Simulation summary

compound, space group, functional, result
ordered ZnS0.5Te0.5, P3m1, PBEsol, unit cell dimension a 4.031 Å; cell length c 6.635 Å
Li3Cl2I, I4/mmm, PBEsol, unit cell dimension a 3.882 Å; cell length c 15.97 Å; density 3.017 g/cm³; mean nearest-neighbour (NN) spacing 2.508 Å; mean interatomic distance between iodine and its 6 nearest neighbouring atoms 2.785 Å